Simulation summary

- Si(100)-(2×1), with one OH and one H on each dimer, and every OH on the same side of the row, surface Si atom (bonded to H and 2 Si, and to C of the adsorbate; 1.4 Å below the adsorbate-free surface's top heavy atom) beside reacted CO2 (inserted into a surface Si-Si bond), coverage 0.85 per nm²: r2SCAN+rVV10 (remark: other products may be lower) d(Si–H) 1.49 Å, length of the shortest silicon–silicon bond 2.35 Å, maximum Si–Si bond length 2.37 Å, Si–C(ads) bond length 1.93 Å